First-principles data

formula & space group & system & method & remark & result \\
\hline
monoclinic C$_{20}$H$_{8}$Cl$_{4}$N$_{2}$ & P2$_{1}$/c & at a pressure of 4 GPa & HLE16 & - & calculated band-gap energy 0.46 eV \\
monoclinic InBi$_{3}$STe$_{5}$ & Cm & - & r2SCAN+rVV10 & doubtful & m$_{e}$* 0.18 m_0 \\
monoclinic ordered MgMn$_{2}$Se$_{2}$Te$_{0.5}$S$_{0.5}$ & Cm & - & PBEsol & doubtful: the gap is so narrow that the bands may be inverted & directionally averaged hole effective mass (harmonic mean) 0.300 m_0 \\
W4Ru5Al & P4/mmm & on the lattice of Ta4Ru5Al & r2SCAN & - & average nearest-neighbor distance 2.700 Å; mean first-shell distance ⟨R⟩ for the W site 2.854 Å \\
tetragonal BaLaFeTaO$_{6}$ & I$\bar{4}$ & - & PBEsol & - & average volume per atom 12.9 Å³ per atom \\
monoclinic Ba$_{2}$InSnAs & P2$_{1}$/m & - & PBEsol & - & E$_{f}$ -0.80 eV/atom \\
monoclinic ordered LiSrAs$_{0.75}$P$_{0.25}$ & Pm & - & mBJ & - & m$_{e}$* 0.51 m_0 \\
tetragonal Au$_{5}$Al$_{2}$ & I4/mmm & at a pressure of 2.5 GPa & r2SCAN & - & electronic DOS in a window of about ±0.2 eV centered on the Fermi energy 0.252 states/eV per atom \\
tetragonal TaPd$_{8}$ & I4/mmm & - & GFN1-xTB (tight binding) & - & arithmetic mean of the Voigt and Reuss shear moduli 45.84 GPa; Young's modulus (Voigt–Reuss–Hill average) 125.9 GPa; C$_{11}$ 240.6 GPa; C$_{12}$ 116.1 GPa; C$_{13}$ 144.1 GPa; C$_{33}$ 199.8 GPa \\
PtZnC4N4 & P42/mcm & at 3 GPa & PBEsol & - & average volume per atom 17.2 Å³ per atom \\
orthorhombic GaBN$_{2}$ & Aem2 & - & HSE06 & - & calculated band-gap energy 3.92 eV \\
tetragonal Mn$_{2}$CrSi & I4/mmm & - & r2SCAN & doubtful: it relaxed to a cell whose proportions differ from the given one's by over 8% & calculated band-gap energy 0.00 eV \\